SOGGA run on CaCuSi2 (calcium copper silicide) (P63/mmc) finished: E_f = -0.33 eV per atom
PET-OMat-S (machine-learned potential) run on CaRh2Zn2B (calcium rhodium zinc boride) (P4/mmm) finished: E_f = -0.49 eV per atom